First-principles data

## AgCu3Sr4 [Pmm2, orthorhombic], -0.5% uniaxial deformation along [100]
r2SCAN results
longest Cu–neighbour distance in the first coordination sphere: 2.681 Å
average transverse strain: 0.182 %

## Y3MnAl3SiGe [P-6], spins alternating (10-10) planes
HSE06 results
calculated band gap: 0.00 eV

## Bi3IO4 [P4/mmm, tetragonal]
HSE06 results
volume: 19.2 Å3/atom

## AsGaSZn [R3m, rhombohedral]
HSE06 results
calculated band gap: 1.83 eV